First-principles data

| Formula | Space group | System | Functional | Remark | Result | lab value |
|---|---|---|---|---|---|---|
| Zr2AuP | Amm2 | - | GGA-PBEsol | - | average DOS within approximately ±0.2 eV of the Fermi level 0.694 states/eV per atom; avg. Fermi velocity v<sub>F</sub> 3.372 10⁵ m/s; G<sub>H</sub> 60.19 GPa; isotropic Young's modulus in the Voigt–Reuss–Hill (VRH) scheme 160.0 GPa; Drude ħω_p (rms average over x, y and z) 3.817 eV; orientation-averaged ρλ product 14.12 10⁻¹⁶ Ω m² | - |
| SOCl<sub>2</sub> (sulfurous dichloride) | P2<sub>1</sub>/m | - | MACE-MPA-0+D3(BJ) (machine-learned potential) | doubtful: it relaxed to a cell whose proportions differ from the given one's by over 8%; without LO-TO splitting | highest Γ-point phonon frequency 1160 cm^-1 | - |
| Sc<sub>2</sub>PBi | P6<sub>3</sub>/mmc | - | HSE | - | average DOS within approximately ±0.2 eV of the Fermi level 0.261 states/eV per atom; G<sub>H</sub> 47.62 GPa; isotropic Young's modulus in the Voigt–Reuss–Hill (VRH) scheme 119.7 GPa; C<sub>11</sub> 126.4 GPa; C<sub>12</sub> 47.65 GPa; C<sub>13</sub> 63.75 GPa | - |
| CsCl-type RhMn | - | - | HSE | - | average DOS within approximately ±0.2 eV of the Fermi level 0.467 states/eV per atom; spin polarization ratio near the Fermi energy 6.66 %; largest local spin magnetic moment μ<sub>spin</sub> 4.309 μB | RhMn (tetragonal CuAu (L1_0) type, P4/mmm): ordered moment 2.3 μB (for Mn, 77 K, neutron diffraction) |
| MgZrSi | P-6m2 | at the lattice parameters of ZrZnSi | r²SCAN | - | average nearest-neighbor distance ⟨d<sub>NN</sub>⟩ 2.506 Å; average nearest-neighbor distance at the 3-coordinate Mg site 2.295 Å | - |
| WMoHfC<sub>2</sub> | R3m | - | SevenNet-0 (machine-learned potential) | - | C<sub>44</sub> 72.27 GPa; ν (Hill average) 0.387; polycrystalline longitudinal sound velocity 5.008 km s⁻¹; transverse sound velocity v<sub>t</sub> of the polycrystalline aggregate 2.147 km s⁻¹; Debye temperature (elastic) 308.8 K | - |
| Li<sub>2</sub>RbCsSe<sub>2</sub> | P4mm | at the lattice parameters of CsRbLi<sub>2</sub>S<sub>2</sub> | GGA-PBEsol | - | theoretical E<sub>g</sub>^dir 2.458 eV | - |
| Pt<sub>3</sub>Cr<sub>2</sub> | I4/mmm | - | PET-OMat-S (machine-learned potential) | - | softest optical mode frequency at q = 0 (negative if unstable) 69.30 cm^-1 | - |